Calculated properties

optB88-vdW run on Pt2GeSi [P21/m] finished: electronic DOS in a window of about ±0.4 eV centered on the Fermi energy = 0.290 states/eV per atom
GGA-PBEsol run on tantalum diselenide (TaSe2), niobium-for-tantalum substitution in a sheet, substitution level 1/12 finished: electronic DOS in a window of about ±0.4 eV centered on the Fermi energy = 0.457 states/eV per atom
GGA-PBE run on NbVC [P3m1], neutral V-on-Nb antisite, 27-atom cell finished: electronic DOS in a window of about ±0.4 eV centered on the Fermi energy = 0.625 states/eV per atom
GGA-PBEsol run on B2 TiFe, platinum-for-iron substitution, substitution level 1/16 (remark: doubtful) finished: electronic DOS in a window of about ±0.4 eV centered on the Fermi energy = 0.520 states/eV per atom
r²SCAN run on Ti2ZrRuO8 [Immm, orthorhombic] finished: electronic DOS in a window of about ±0.4 eV centered on the Fermi energy = 0.206 states/eV per atom, spin polarization ratio near the Fermi energy = -96.30 %, maximum local spin moment = 1.479 μ_B
GGA-PBE run on Pb2Pd3As [R-3m, rhombohedral] finished: electronic DOS in a window of about ±0.4 eV centered on the Fermi energy = 0.429 states/eV per atom
PBE+D3(BJ) run on TaWSe4 [P-6m2, hexagonal], phosphorus-for-selenium substitution (next to 3 W), substitution level 1/16 finished: electronic DOS in a window of about ±0.4 eV centered on the Fermi energy = 0.472 states/eV per atom
DFT-LDA run on MoVS3Te [P3m1] finished: electronic DOS in a window of about ±0.4 eV centered on the Fermi energy = 0.478 states/eV per atom, maximum local spin moment = 0.004 μ_B
DFT-LDA run on Hf4ZrTi2IrSi8 [Pm], Na substituting for Hf (site 3 of 4), 25% Na finished: electronic DOS in a window of about ±0.4 eV centered on the Fermi energy = 0.408 states/eV per atom
LAK run on Au2In2SnSb [Pmm2], Pb substituting for In (site 1 of 4), 1 in 8 finished: electronic DOS in a window of about ±0.4 eV centered on the Fermi energy = 0.351 states/eV per atom
DFT-LDA run on NiSi2 [Fm-3m], Co substituting for Ni, 1 in 8 finished: electronic DOS in a window of about ±0.4 eV centered on the Fermi energy = 0.236 states/eV per atom
GGA-PBE run on TaNbN2 [P-6, hexagonal], carbon-for-nitrogen substitution (next to 2 Nb and 3 Ta), substitution level 1/18 finished: electronic DOS in a window of about ±0.4 eV centered on the Fermi energy = 0.102 states/eV per atom
BLYP run on Li4CuFeCl8 [C2/m] finished: electronic DOS in a window of about ±0.4 eV centered on the Fermi energy = 0.285 states/eV per atom, spin polarization ratio near the Fermi energy = -48.84 %, maximum local spin moment = 3.734 μ_B
AM05 run on Co3PdGeSi3 [R3, rhombohedral] finished: electronic DOS in a window of about ±0.4 eV centered on the Fermi energy = 0.372 states/eV per atom
GGA-PBE run on LaY [R3m, rhombohedral], neutral lanthanum vacancy defect (site 1 of 3), periodic cell with 24 atoms finished: electronic DOS in a window of about ±0.4 eV centered on the Fermi energy = 1.639 states/eV per atom
GGA-PBE run on Li2AgIn2 [R3m, rhombohedral] finished: electronic DOS in a window of about ±0.4 eV centered on the Fermi energy = 0.231 states/eV per atom